## Cu4SnAs10 in R3m
DFT-LDA results
remark: without LO-TO splitting
ω_max(Γ): 296 1/cm

## W₃SeO₁₂ in Pmm2
SevenNet-l3i5 (machine-learned potential) results
remark: without LO-TO splitting
ω_max(Γ): 1023 1/cm